- Ti2Co7 (space group Fmmm), (110) surface plane: DFT-r2SCAN work function φ 4.40 eV
- ThSc3P4 (space group Cmmm), (201) surface: r2SCAN+rVV10 work function φ 3.62 eV
- Nb5Ge3 (space group I4/mcm), (411) surface: DFT-r2SCAN work function φ 4.04 eV
- rock-salt SnAs (space group Fm-3m), (210) surface: DFT-r2SCAN work function φ 4.48 eV
- AlZr6N4 (space group Cmcm), (130) surface: DFT-r2SCAN work function φ 3.24 eV
- Pd3Pt2 (space group I4/mmm), (001) surface plane: DFT-PBEsol work function φ 5.20 eV
- LiTi4N4 (space group I4/m), (001) surface: DFT-r2SCAN work function φ 2.98 eV
- Ba3SnN (space group P6_3/mmc), (11-20) surface plane: DFT-r2SCAN work function φ 2.16 eV
- CaAg2Al3 (space group P6/mmm), (20-21) surface: DFT-r2SCAN work function φ 3.94 eV
- Hf2Mn3Ni (space group R-3m), (10-17) surface: DFT-r2SCAN work function φ 3.70 eV
- Hf2Sb3Te (space group Pnnm), (210) surface: r2SCAN+rVV10 work function φ 4.30 eV
- Y5Co2Te2 (space group Cmcm), (021) surface plane: DFT-r2SCAN work function φ 2.80 eV